First-principles data

## polar orthorhombic (Pca21) Hf0.5Zr0.5O2 with Sc on 3.12% of the cation sites and F on 1.56% of the anion sites, stress-free, one quasi-random Zr16Hf15ScO63F cell, single domain, axis 1 the long one and 3 along the polarization as counted from fluorite
r²SCAN+rVV10 results
remark: not checked against measurements
piezoelectric tensor component d33: -2.2 pm/V
piezoelectric tensor component d31: -2.4 pm/V
piezoelectric tensor component d32: -2.4 pm/V
piezoelectric tensor component d15: -2.7 pm/V
piezoelectric tensor component d24: 7.1 pm/V
piezoelectric strain coefficient d33,f of a laterally clamped film, along c: -3.75 pm/V

## wurtzite ZnO with Na on 25% of the cation sites and Al on 25% of the cation sites, stress-free, one quasi-random Zn24Na12Al12O48 cell, single domain
DFT-HSE06 results
remark: the same calculation in r2SCAN+rVV10 missed its lab check
piezoelectric tensor component d33: 13.9 pm/V
piezoelectric tensor component d31: -5.0 pm/V
piezoelectric tensor component d15: -5.6 pm/V
piezoelectric strain coefficient d33,f of a laterally clamped film, along c: 9.51 pm/V